Simulation summary

When a surface Co atom (bonded to H and 9 Co, and to Si of the adsorbate; 0.1 Å above the adsorbate-free surface's top heavy atom; one of 6 alike) beside reacted trisilylamine (split into H8NSi3 (on Co) and H (on Co)) on bare (0001)-oriented cobalt surface (coverage 1.19 per nm²) is calculated with r2SCAN ΔSCF on r2SCAN+rVV10 geometries (remark: its lab check passed, but had no case like this; its calibration, in a metal, may not carry over; other products may be lower; about the mean of a spin-split line), the Fermi-referenced Co 2p3/2 XPS binding energy calibrated to a single measured peak is 778.49 eV.
We ran RPBE ΔSCF on r2SCAN+rVV10 geometries on a surface Co atom (bonded to H and 7 Si; 0.6 Å below the adsorbate-free surface's top heavy atom) beside reacted HBr (split into Br (on Co and Si) and H (on Co)) on bare CoSi2(111), ending in a Si-Co-Si trilayer (coverage 0.91 per nm²) (remark: its lab check passed, but had no case like this; its calibration, in a metal, may not carry over; other products may be lower) and found that its Fermi-referenced Co 2p3/2 XPS binding energy calibrated to a single measured peak is 778.59 eV.